crystal; space group; system; functional; computed band gap [eV]
cubic double perovskite barium magnesium tungstate; -; -4.5% [001] uniaxial strain; PBE0@PBE; 5.15
lithium sulphide (Li2S); No. 224; -; GGA-PBEsol; 2.80